Mg3Zn3SiO8 (C2/m, monoclinic) by GGA-PBEsol => Debye temperature ΘD from the average sound velocity 652.0 K
Cd6HfO8 (Fm-3m, cubic) by DD-RSH-CAM => calculated E_gap 2.48 eV
BaAg2SnTe4 (I222, orthorhombic) by GGA-PBEsol (remark: without LO-TO splitting) => highest phonon wavenumber at q = 0 (without LO–TO splitting) 181 cm^-1
TaIrRuAl (R3m, rhombohedral) by HSE => enthalpy of formation -0.83 eV per atom
TlPdF3 (Pm-3m, cubic) by PBEsol+DMFT => largest persistent d-electron local moment in the paramagnet 1.821 Bohr magnetons, maximum instantaneous local moment of a d shell 1.866 Bohr magnetons
HfCuGa5 (P4/mmm, tetragonal) by HSE => V/N 16.9 A^3/atom
Ir2PdSi2 (P4/mbm, tetragonal) by HSE => enthalpy of formation -0.72 eV per atom
Cs2CaH2F2 (I4/mmm, tetragonal), external pressure of 4 GPa by PBE0+SOC => V/N 20.2 A^3/atom
CuGaAl2 (Cmcm, orthorhombic) by HSE => enthalpy of formation -0.04 eV per atom
MgZnSnO4 (Imma, orthorhombic) by r²SCAN => electron effective mass m* 0.28 m_0
ScGa2Cu3O6 (C2/m) by GGA-PBEsol (remark: doubtful: it relaxed to a cell whose proportions differ from the given one's by over 8%) => incompressibility 158 GPa
Cs2KMoBrF5 (I4mm, tetragonal), +3% (001) biaxial strain by GAM => magnetization M 0.30 μB per atom
SrTiPt (P4/nmm, tetragonal) by SevenNet-l3i5 (machine-learned potential) => lowest ω_opt(Γ) (< 0 if imaginary) 49.97 cm^-1
Sc3O (R-3c, rhombohedral) by SevenNet-0 (machine-learned potential) => elastic stiffness c44 18.26 GPa, polycrystalline Poisson's ratio ν (Hill average) 0.409, polycrystalline longitudinal sound velocity 6.327 km/s, shear sound speed (polycrystalline) 2.483 km/s, Debye temperature ΘD from the average sound velocity 319.5 K
CsNaPdH2 (I4mm, tetragonal) by r²SCAN => unit cell dimension a 3.939 Å, unit-cell edge length c 14.50 Å, crystallographic density Dx 3.904 g/cm3, average nearest-neighbor distance ⟨dNN⟩ 2.158 Å, shortest H nearest-neighbour distance 1.662 Å, largest H–ligand distance in the first coordination shell 1.683 Å
GaAl3N3As (Cm, monoclinic), external pressure of 2 GPa by GGA-PBEsol (remark: without LO-TO splitting) => highest phonon wavenumber at q = 0 (without LO–TO splitting) 645 cm^-1
In4GaAsSb4 (Imm2, orthorhombic), external pressure of 1.5 GPa by HSE => calculated E_gap 0.36 eV
MgMoSe4 (P2/c, monoclinic) by r²SCAN (remark: without LO-TO splitting) => highest phonon wavenumber at q = 0 (without LO–TO splitting) 278 cm^-1
Au4Li (I4/mmm) by GGA-PBEsol => V/N 16.1 A^3/atom
ScZrIn (P6_3/mmc, hexagonal) by PET-OMat-S (machine-learned potential) => Hill shear modulus 36.30 GPa, isotropic Young's modulus in the Voigt–Reuss–Hill (VRH) scheme 93.68 GPa, elastic stiffness c11 135.2 GPa, elastic stiffness c12 57.85 GPa, elastic stiffness c13 52.90 GPa, elastic stiffness c33 88.68 GPa
NbSi (Pm-3m, cubic) by HSE (remark: doubtful: it includes the strain energy of another functional's geometry) => energy relative to the Cmcm phase 481.6 meV per atom
Fe2AlSi (P4/mmm, tetragonal), -1.2% (100) biaxial strain by MACE-MPA-0 (machine-learned potential) => E_strain 3.894 meV per atom, average in-plane stress (tensile positive) -4.877 GPa
CuHg2GaSe4 (I-4), +1.5% shear strain between [110] and [001] by GGA-PBEsol (remark: without LO-TO splitting) => highest phonon wavenumber at q = 0 (without LO–TO splitting) 238 cm^-1
BaAs3 (C2/m, monoclinic), +1.6% (001) biaxial strain by HSE => V/N 28.4 A^3/atom